rhombohedral CrTiCl6 (R3) by r²SCAN+U -> net spin moment 0.00 μ_B/atom
cubic Co3Sb4O6F6 (I-43m) by DFT (PBE) -> net spin moment 0.00 μ_B/atom
orthorhombic SrCu2Se2 (Pnnm) by HSE06+D3 -> net spin moment 0.00 μ_B/atom
orthorhombic LuPtAl (Pnma) by DFT (r2SCAN) -> net spin moment 0.00 μ_B/atom
ScMn6Ga2Ge4 (P6/mmm) by DFT (PBE) -> net spin moment 0.83 μ_B/atom
alpha-cesium lead iodide (Pm-3m) by r²SCAN+rVV10 -> net spin moment 0.00 μ_B/atom
orthorhombic Cs3MnAs2 (Ibam) by r²SCAN+rVV10 -> net spin moment 0.67 μ_B/atom
cubic Cs2MnSnCl6 (Fm-3m) by r²SCAN+U -> net spin moment 0.00 μ_B/atom